According to r2SCAN, Mg4Pd7Si6 (Im-3m) has a 4d-projected electron count per Pd site in the occupied bands of 9.3, an EF-referenced center of mass of the occupied Pd 4d partial DOS of -4.39 eV, a 3p-projected electron count per Si site in the occupied bands of 3.1 and an EF-referenced center of mass of the occupied Si 3p partial DOS of -3.93 eV.
At the r2SCAN level, MgAgAuIn (F-43m) shows a 5p-projected electron count per In site in the occupied bands of 3.0 and an EF-referenced center of mass of the occupied In 5p partial DOS of -3.52 eV.
At the r2SCAN level, BiGaTeO6 (P312) shows a 6s-projected electron count per Bi site in the occupied bands of 1.9, a Bi 6s-band center vs. VBM (occupied states) of -8.33 eV, a 6p-projected electron count per Bi site in the occupied bands of 1.2, a Bi 6p-band center vs. VBM (occupied states) of -4.35 eV, a 4s-projected electron count per Ga site in the occupied bands of 0.5 and a Ga 4s-band center vs. VBM (occupied states) of -6.46 eV.
According to r2SCAN, Hf3Nb3Al2 (Pmmm) has a 5d-projected electron count per Hf site in the occupied bands of 3.0, an EF-referenced center of mass of the occupied Hf 5d partial DOS of -1.73 eV, a 4d-projected electron count per Nb site in the occupied bands of 4.3, an EF-referenced center of mass of the occupied Nb 4d partial DOS of -1.55 eV, a 3p-projected electron count per Al site in the occupied bands of 2.3 and an EF-referenced center of mass of the occupied Al 3p partial DOS of -2.38 eV.
At the r2SCAN level, Pd6GaSb (P4/mmm) shows a 4d-projected electron count per Pd site in the occupied bands of 9.3, an EF-referenced center of mass of the occupied Pd 4d partial DOS of -2.75 eV, a 4s-projected electron count per Ga site in the occupied bands of 1.3, an EF-referenced center of mass of the occupied Ga 4s partial DOS of -6.29 eV, a 4p-projected electron count per Ga site in the occupied bands of 1.9 and an EF-referenced center of mass of the occupied Ga 4p partial DOS of -3.82 eV.
At the r2SCAN level, Fe2RhIr9 (P4/mmm) shows a 3d-projected electron count per Fe site in the occupied bands of 6.5, an EF-referenced center of mass of the occupied Fe 3d partial DOS of -3.52 eV, a 4d-projected electron count per Rh site in the occupied bands of 8.1, an EF-referenced center of mass of the occupied Rh 4d partial DOS of -3.66 eV, a 5d-projected electron count per Ir site in the occupied bands of 7.9 and an EF-referenced center of mass of the occupied Ir 5d partial DOS of -3.60 eV.
At the r2SCAN level, KBa2Ga2F11 (I4/mmm) shows a 3p-projected electron count per K site in the occupied bands of 6.0, a K 3p-band center vs. VBM (occupied states) of -9.27 eV, a 5p-projected electron count per Ba site in the occupied bands of 5.9, a Ba 5p-band center vs. VBM (occupied states) of -8.17 eV, a 4s-projected electron count per Ga site in the occupied bands of 0.4 and a Ga 4s-band center vs. VBM (occupied states) of -4.55 eV.
At the r2SCAN level, Ti6GeSb2 (P-62m) shows a 5s-projected electron count per Sb site in the occupied bands of 1.5, an EF-referenced center of mass of the occupied Sb 5s partial DOS of -10.66 eV, a 5p-projected electron count per Sb site in the occupied bands of 3.8 and an EF-referenced center of mass of the occupied Sb 5p partial DOS of -4.02 eV.
According to r2SCAN, TaFeRhPt (Pmmm) has a 5d-projected electron count per Ta site in the occupied bands of 3.9, an EF-referenced center of mass of the occupied Ta 5d partial DOS of -3.71 eV, a 3d-projected electron count per Fe site in the occupied bands of 6.7, an EF-referenced center of mass of the occupied Fe 3d partial DOS of -2.91 eV, a 4d-projected electron count per Rh site in the occupied bands of 8.3 and an EF-referenced center of mass of the occupied Rh 4d partial DOS of -3.44 eV.
At the r2SCAN level, Ca3Ag2Au4 (C2/m) shows a 4d-projected electron count per Ag site in the occupied bands of 9.9, an EF-referenced center of mass of the occupied Ag 4d partial DOS of -4.88 eV, a 5d-projected electron count per Au site in the occupied bands of 9.8 and an EF-referenced center of mass of the occupied Au 5d partial DOS of -4.56 eV.
According to r2SCAN+U, Fe5O2F8 (P21) has a 3d-projected electron count per Fe site in the occupied bands of 5.9, a Fe 3d-band center vs. VBM (occupied states) of -4.86 eV, a 2p-projected electron count per O site in the occupied bands of 5.2, an O 2p-band center vs. VBM (occupied states) of -3.65 eV, a 2p-projected electron count per F site in the occupied bands of 5.7 and a F 2p-band center vs. VBM (occupied states) of -5.84 eV.
According to r2SCAN+rVV10, CsK2TeCl (Cmcm) has a 5p-projected electron count per Te site in the occupied bands of 5.4, a Te 5p-band center vs. VBM (occupied states) of -0.54 eV, a 3p-projected electron count per Cl site in the occupied bands of 5.8 and a Cl 3p-band center vs. VBM (occupied states) of -3.17 eV.
At the r2SCAN+rVV10 level, C9H8Cl3NO2 (P-1) shows a 2p-projected electron count per N site in the occupied bands of 3.7, a N 2p-band center vs. VBM (occupied states) of -5.74 eV, a 3p-projected electron count per Cl site in the occupied bands of 5.0 and a Cl 3p-band center vs. VBM (occupied states) of -3.83 eV.
At the r2SCAN+rVV10 level, K3ScSb2 (Ibam) shows a 5p-projected electron count per Sb site in the occupied bands of 4.5 and a Sb 5p-band center vs. VBM (occupied states) of -1.07 eV.
According to r2SCAN, BaGa2Si2O8 (C2/c) has a 3p-projected electron count per Si site in the occupied bands of 0.9, a Si 3p-band center vs. VBM (occupied states) of -3.50 eV, a 2p-projected electron count per O site in the occupied bands of 5.1 and an O 2p-band center vs. VBM (occupied states) of -2.06 eV.
At the r2SCAN level, Sc3As (Pnma) shows a 3d-projected electron count per Sc site in the occupied bands of 1.9, an EF-referenced center of mass of the occupied Sc 3d partial DOS of -1.23 eV, a 4s-projected electron count per As site in the occupied bands of 1.6, an EF-referenced center of mass of the occupied As 4s partial DOS of -11.60 eV, a 4p-projected electron count per As site in the occupied bands of 4.1 and an EF-referenced center of mass of the occupied As 4p partial DOS of -3.69 eV.
At the r2SCAN+U level, Cu2AlF6 (Pnnm) shows a 3d-projected electron count per Cu site in the occupied bands of 9.5, a Cu 3d-band center vs. VBM (occupied states) of -2.80 eV, a 3p-projected electron count per Al site in the occupied bands of 0.5, an Al 3p-band center vs. VBM (occupied states) of -7.29 eV, a 2p-projected electron count per F site in the occupied bands of 5.7 and a F 2p-band center vs. VBM (occupied states) of -6.05 eV.
According to r2SCAN+rVV10, SrCaSe2 (P63/mmc) has a 4p-projected electron count per Se site in the occupied bands of 5.4 and a Se 4p-band center vs. VBM (occupied states) of -1.54 eV.
At the r2SCAN level, PrPdZn (P-62m) shows a 5d-projected electron count per Pr site in the occupied bands of 2.4, an EF-referenced center of mass of the occupied Pr 5d partial DOS of -2.24 eV, a 4d-projected electron count per Pd site in the occupied bands of 9.3, an EF-referenced center of mass of the occupied Pd 4d partial DOS of -3.41 eV, a 3d-projected electron count per Zn site in the occupied bands of 10 and an EF-referenced center of mass of the occupied Zn 3d partial DOS of -7.25 eV.
According to r2SCAN+U, Bi2ZnCrO6 (P1) has a 3d-projected electron count per Cr site in the occupied bands of 3.9, a Cr 3d-band center vs. VBM (occupied states) of -3.29 eV, a 2p-projected electron count per O site in the occupied bands of 5.0 and an O 2p-band center vs. VBM (occupied states) of -3.31 eV.
According to r2SCAN+rVV10, Nd7AsBr12 (R-3) has a 4p-projected electron count per Br site in the occupied bands of 5.3 and an EF-referenced center of mass of the occupied Br 4p partial DOS of -5.10 eV.
At the r2SCAN level, VCr2Ge (P4_2/mmc) shows a 3d-projected electron count per V site in the occupied bands of 4.0, an EF-referenced center of mass of the occupied V 3d partial DOS of -1.85 eV, a 3d-projected electron count per Cr site in the occupied bands of 5.2, an EF-referenced center of mass of the occupied Cr 3d partial DOS of -2.23 eV, a 4s-projected electron count per Ge site in the occupied bands of 1.3 and an EF-referenced center of mass of the occupied Ge 4s partial DOS of -10.06 eV.
At the r2SCAN level, rhombohedral Ni3C shows a 3d-projected electron count per Ni site in the occupied bands of 8.7, an EF-referenced center of mass of the occupied Ni 3d partial DOS of -2.16 eV, a 2p-projected electron count per C site in the occupied bands of 3.5 and an EF-referenced center of mass of the occupied C 2p partial DOS of -6.10 eV.
At the r2SCAN+U level, CuNiInF6 (P-31c) shows a 5p-projected electron count per In site in the occupied bands of 0.5, an EF-referenced center of mass of the occupied In 5p partial DOS of -7.74 eV, a 2p-projected electron count per F site in the occupied bands of 5.6 and an EF-referenced center of mass of the occupied F 2p partial DOS of -6.78 eV.
According to r2SCAN+rVV10, C16H34Cu2N8O2PtS4 (P-1) has a 3p-projected electron count per S site in the occupied bands of 4.2 and a S 3p-band center vs. VBM (occupied states) of -3.69 eV.
At the r2SCAN level, La3Ga3Ge (Imm2) shows a 5d-projected electron count per La site in the occupied bands of 2.1, an EF-referenced center of mass of the occupied La 5d partial DOS of -1.56 eV, a 4f-projected electron count per La site in the occupied bands of 0.1, an EF-referenced center of mass of the occupied La 4f partial DOS of -1.28 eV, a 4s-projected electron count per Ga site in the occupied bands of 1.1 and an EF-referenced center of mass of the occupied Ga 4s partial DOS of -6.12 eV.
According to r2SCAN, LaTiPt2Cu (I-4m2) has a 5d-projected electron count per Pt site in the occupied bands of 8.9, an EF-referenced center of mass of the occupied Pt 5d partial DOS of -3.87 eV, a 3d-projected electron count per Cu site in the occupied bands of 9.7 and an EF-referenced center of mass of the occupied Cu 3d partial DOS of -2.78 eV.
At the r2SCAN+rVV10 level, Rb2K3InI6 (C2/m) shows a 4p-projected electron count per Rb site in the occupied bands of 6.0, a Rb 4p-band center vs. VBM (occupied states) of -10.30 eV, a 3p-projected electron count per K site in the occupied bands of 6.0, a K 3p-band center vs. VBM (occupied states) of -13.19 eV, a 5s-projected electron count per In site in the occupied bands of 2.0 and an In 5s-band center vs. VBM (occupied states) of -2.49 eV.
According to r2SCAN, Co3Si (Fm-3m) has a 3d-projected electron count per Co site in the occupied bands of 7.9, an EF-referenced center of mass of the occupied Co 3d partial DOS of -2.74 eV, a 3p-projected electron count per Si site in the occupied bands of 3.2 and an EF-referenced center of mass of the occupied Si 3p partial DOS of -5.08 eV.
At the r2SCAN level, BaSrCaWO6 (P-1) shows a 5p-projected electron count per Ba site in the occupied bands of 5.9, a Ba 5p-band center vs. VBM (occupied states) of -10.26 eV, a 5d-projected electron count per W site in the occupied bands of 3.0, a W 5d-band center vs. VBM (occupied states) of -3.74 eV, a 2p-projected electron count per O site in the occupied bands of 5.1 and an O 2p-band center vs. VBM (occupied states) of -1.69 eV.
According to r2SCAN, Ca2(Cl2)(SO4)2 (C2/m) has a 3p-projected electron count per S site in the occupied bands of 1.2, a S 3p-band center vs. VBM (occupied states) of -6.05 eV, a 3p-projected electron count per Cl site in the occupied bands of 4.8, a Cl 3p-band center vs. VBM (occupied states) of -2.69 eV, a 2p-projected electron count per O site in the occupied bands of 5.0 and an O 2p-band center vs. VBM (occupied states) of -2.71 eV.
At the r2SCAN+U level, K2Ni3F8 (C2/m) shows a 3p-projected electron count per K site in the occupied bands of 6.0, a K 3p-band center vs. VBM (occupied states) of -10.57 eV, a 3d-projected electron count per Ni site in the occupied bands of 8.1, a Ni 3d-band center vs. VBM (occupied states) of -1.72 eV, a 2p-projected electron count per F site in the occupied bands of 5.8 and a F 2p-band center vs. VBM (occupied states) of -2.88 eV.